r2SCAN on HSE06 geometries predicts that the Ga_{Zn}-N_{O} complex in B4 ZnO (charge +1, spin 1/2, about Cs symmetry, nucleus: O with 4 Zn at 1.94 to 2.03 Å, 3.16 Å from the atom with the most spin) (remark: in a test radical the isotropic part was over 25% off the all-electron value) has a ¹⁷O Fermi contact term of -10.4 MHz and an axial component of the ¹⁷O hyperfine tensor, (A∥ − A_iso)/2 of -10.0 MHz. DFT-HSE06 predicts that Mo_{Ga} in beta-Ga2O3 [C2/m] (charge +2, spin 1/2, on the Ga site with 6 O at a mean 2.00 Å, about Cs symmetry, nucleus: O with 2 Ga at 1.89 to 2.07 Å and 1 Mo at 1.91 Å, 1.91 Å from the atom with the most spin, mean of 2 alike) has a ¹⁷O Fermi contact term of 2.04 MHz, an axial component of the ¹⁷O hyperfine tensor, (A∥ − A_iso)/2 of -8.41 MHz, an oxygen-17 quadrupole coupling constant (QCC) of -2.06 MHz, a quadrupole asymmetry parameter of 0.77, a net spin within the atom's Voronoi cell of 0.043 electrons and a p-orbital spin population in the atom's PAW sphere of 0.012 electrons. PBEsol on HSE06 geometries predicts that the Mg_{Si}-Mg_{Si} complex in α-quartz SiO2 [P3_221] (charge -1, spin 1/2, about C1 symmetry, nucleus: O with 1 Si at 1.56 Å and 1 Mg at 1.88 Å, 2.49 Å from the atom with the most spin) has a ¹⁷O Fermi contact term of -15.5 MHz, an axial component of the ¹⁷O hyperfine tensor, (A∥ − A_iso)/2 of -10.7 MHz, an oxygen-17 quadrupole coupling constant (QCC) of -2.00 MHz and a net spin within the atom's Voronoi cell of 0.069 electrons. PBEsol on HSE06 geometries predicts that the Ga_{Al}-Cu_{i} complex in corundum (Al2O3) (charge +3, spin 1, about C1 symmetry, nucleus: O with 1 Cu at 1.92 Å and 4 Al at 1.92 to 2.12 Å, 1.92 Å from the atom with the most spin) has a ¹⁷O Fermi contact term of -14.9 MHz, an axial component of the ¹⁷O hyperfine tensor, (A∥ − A_iso)/2 of -14.6 MHz, an oxygen-17 quadrupole coupling constant (QCC) of -3.43 MHz and a net spin within the atom's Voronoi cell of 0.164 electrons. r2SCAN on HSE06 geometries gives the Li_{Mg}-Na_{Mg} complex in MgO [Fm-3m] (charge -1, spin 1/2, about Cs symmetry, nucleus: O with 4 Mg at 2.00 to 2.05 Å, 1 Li at 2.11 Å and 1 Na at 2.20 Å, 3.27 Å from the atom with the most spin) (remark: HSE06, which gave the structure, may spread the hole too far; in a test radical the isotropic part was over 25% off the all-electron value) a ¹⁷O Fermi contact term of -8.04 MHz and an axial component of the ¹⁷O hyperfine tensor, (A∥ − A_iso)/2 of -11.4 MHz. r2SCAN on HSE06 geometries predicts that F on O's site next to Hf on Zr's site in monoclinic ZrO2 [P21/c] (charge 0, spin 1/2, on the O site with 3 Zr at a mean 2.09 Å, about C1 symmetry, nucleus: O with 4 Zr at 2.16 to 2.26 Å, 4.0 Å from the atom with the most spin) (remark: in a test radical the isotropic part was over 25% off the all-electron value) has a ¹⁷O Fermi contact term of -2.33 MHz and an axial component of the ¹⁷O hyperfine tensor, (A∥ − A_iso)/2 of -2.48 MHz. DD-PBE0 on HSE06 geometries gives the V_{Ge}-H_{i} complex in alpha-quartz GeO2 (charge 0, spin 1/2, about C1 symmetry, nucleus: O with 1 O at 1.45 Å and 1 Ge at 1.81 Å, part of the defect, 2.93 Å from the atom with the most spin) a ¹⁷O Fermi contact term of -0.49 MHz, an axial component of the ¹⁷O hyperfine tensor, (A∥ − A_iso)/2 of -0.59 MHz, an oxygen-17 quadrupole coupling constant (QCC) of -18.4 MHz and a net spin within the atom's Voronoi cell of 0.001 electrons. DFT-HSE06 gives the Ta_{Hf}-Zr_{Hf} complex in m-HfO2 (charge 0, spin 1/2, about C1 symmetry, nucleus: O with 1 Ta at 2.01 Å and 2 Hf at 2.08 to 2.13 Å, 2.01 Å from the atom with the most spin) a ¹⁷O Fermi contact term of 4.53 MHz, an axial component of the ¹⁷O hyperfine tensor, (A∥ − A_iso)/2 of -2.98 MHz, an oxygen-17 quadrupole coupling constant (QCC) of -1.51 MHz, a quadrupole asymmetry parameter of 0.77, a net spin within the atom's Voronoi cell of 0.028 electrons and a Ns↑ − Ns↓ in the atom's PAW sphere of -0.001 electrons.